BiY<sub>4</sub>As<sub>2</sub>Se in P2/m by r2SCAN+rVV10 -> C<sub>44</sub> 64.4 GPa, C<sub>55</sub> 64.9 GPa, C<sub>66</sub> 52.6 GPa, C<sub>15</sub> -21.2 GPa, C<sub>25</sub> 19.9 GPa, C<sub>35</sub> 0.7 GPa
Co<sub>2</sub>NiBaF<sub>8</sub> in P-1 by r2SCAN+U -> C<sub>45</sub> 6.4 GPa, C<sub>46</sub> 3.0 GPa, C<sub>56</sub> 6.2 GPa
C<sub>18</sub>H<sub>14</sub>N<sub>4</sub>O<sub>6</sub>Zn in P-1 by r2SCAN+rVV10 -> C<sub>24</sub> -3.3 GPa, C<sub>25</sub> -4.1 GPa, C<sub>26</sub> 8.6 GPa, C<sub>34</sub> -16.4 GPa, C<sub>35</sub> -5.9 GPa, C<sub>36</sub> 6.6 GPa
antiperovskite Sr<sub>3</sub>SbN by r2SCAN+rVV10 -> C<sub>11</sub> 114 GPa, C<sub>12</sub> 21.0 GPa, C<sub>44</sub> 40.8 GPa
Ba4SrIn6 in P-6m2 by r2SCAN -> C<sub>11</sub> 50.6 GPa, C<sub>12</sub> 15.9 GPa, C<sub>13</sub> 16.7 GPa, C<sub>33</sub> 58.9 GPa, C<sub>44</sub> 7.7 GPa
Sc<sub>3</sub>AsPO in P2<sub>1</sub>/m by r2SCAN -> C<sub>46</sub> 10.7 GPa
C<sub>8</sub>H<sub>24</sub>Cu<sub>5</sub>N<sub>34</sub> in P-1 by r2SCAN+rVV10 -> C<sub>11</sub> 36.8 GPa, C<sub>12</sub> 10.4 GPa, C<sub>13</sub> 11.4 GPa, C<sub>22</sub> 23.9 GPa, C<sub>23</sub> 8.2 GPa, C<sub>33</sub> 32.7 GPa
Mo2NiP3 in C2/m by r2SCAN -> C<sub>46</sub> -26.3 GPa
Na2TiSi4O11 in I4/m by r2SCAN -> C<sub>11</sub> 137 GPa, C<sub>12</sub> 4.9 GPa, C<sub>13</sub> 32.1 GPa, C<sub>33</sub> 188 GPa, C<sub>44</sub> 52.0 GPa, C<sub>66</sub> 29.3 GPa
BaYAgSeS2 in Cmcm by r2SCAN+rVV10 (remark: elastically unstable) -> C<sub>11</sub> 114 GPa, C<sub>12</sub> 40.0 GPa, C<sub>13</sub> 25.1 GPa, C<sub>22</sub> 79.7 GPa, C<sub>23</sub> 25.8 GPa, C<sub>33</sub> 98.8 GPa
CuY<sub>5</sub>S<sub>4</sub> in C2/m by r2SCAN -> C<sub>46</sub> -18.0 GPa
GeV<sub>3</sub>O<sub>9</sub> in Cc by r2SCAN+U -> C<sub>11</sub> 87.0 GPa, C<sub>12</sub> 42.3 GPa, C<sub>13</sub> 15.6 GPa, C<sub>22</sub> 114 GPa, C<sub>23</sub> 39.2 GPa, C<sub>33</sub> 82.1 GPa
InPtAgO<sub>4</sub> in Imma by r2SCAN -> C<sub>11</sub> 206 GPa, C<sub>12</sub> 96.5 GPa, C<sub>13</sub> 105 GPa, C<sub>22</sub> 207 GPa, C<sub>23</sub> 128 GPa, C<sub>33</sub> 167 GPa
Cu<sub>2</sub>NiCa<sub>2</sub> in Immm by r2SCAN -> C<sub>44</sub> 17.7 GPa, C<sub>55</sub> 14.6 GPa, C<sub>66</sub> 48.0 GPa
GaNi<sub>4</sub>La<sub>2</sub>Ge<sub>3</sub> in P-4m2 by r2SCAN -> C<sub>11</sub> 193 GPa, C<sub>12</sub> 60.5 GPa, C<sub>13</sub> 102 GPa, C<sub>33</sub> 157 GPa, C<sub>44</sub> 53.5 GPa, C<sub>66</sub> 29.9 GPa
IrCuTe<sub>4</sub> in C2/m by r2SCAN+rVV10 -> C<sub>44</sub> 26.3 GPa, C<sub>55</sub> 31.7 GPa, C<sub>66</sub> 31.9 GPa, C<sub>15</sub> -1.9 GPa, C<sub>25</sub> -2.7 GPa, C<sub>35</sub> -6.9 GPa
LuCsP<sub>2</sub>O<sub>7</sub> in P2<sub>1</sub>/c by r2SCAN -> C<sub>44</sub> 21.8 GPa, C<sub>55</sub> 23.9 GPa, C<sub>66</sub> 52.7 GPa, C<sub>15</sub> 5.4 GPa, C<sub>25</sub> 5.1 GPa, C<sub>35</sub> 1.1 GPa
In<sub>2</sub>NiEu in Cmcm by r2SCAN -> C<sub>11</sub> 108 GPa, C<sub>12</sub> 46.7 GPa, C<sub>13</sub> 58.9 GPa, C<sub>22</sub> 64.2 GPa, C<sub>23</sub> 40.2 GPa, C<sub>33</sub> 103 GPa
Cr<sub>2</sub>Hf in Fd-3m by r2SCAN -> C<sub>11</sub> 147 GPa, C<sub>12</sub> 21.5 GPa, C<sub>44</sub> 70.9 GPa
Al<sub>2</sub>EuSe<sub>4</sub> in Cccm by r2SCAN+rVV10 -> C<sub>11</sub> 109 GPa, C<sub>12</sub> 21.5 GPa, C<sub>13</sub> 20.9 GPa, C<sub>22</sub> 61.8 GPa, C<sub>23</sub> 17.2 GPa, C<sub>33</sub> 64.4 GPa
δ-Y<sub>2</sub>S<sub>3</sub> by r2SCAN -> C<sub>11</sub> 133 GPa, C<sub>12</sub> 41.9 GPa, C<sub>13</sub> 55.8 GPa, C<sub>22</sub> 120 GPa, C<sub>23</sub> 43.9 GPa, C<sub>33</sub> 105 GPa
Ni<sub>4</sub>TiHf<sub>2</sub>Ge<sub>4</sub> in Immm by r2SCAN -> C<sub>44</sub> 90.5 GPa, C<sub>55</sub> 82.6 GPa, C<sub>66</sub> 112 GPa
L12 Pd<sub>3</sub>Cr by r2SCAN -> C<sub>11</sub> 211 GPa, C<sub>12</sub> 149 GPa, C<sub>44</sub> 85.9 GPa
monoclinic Ti<sub>2</sub>La<sub>2</sub>O<sub>7</sub> by r2SCAN -> C<sub>11</sub> 305 GPa, C<sub>12</sub> 143 GPa, C<sub>13</sub> 111 GPa, C<sub>22</sub> 230 GPa, C<sub>23</sub> 71.1 GPa, C<sub>33</sub> 186 GPa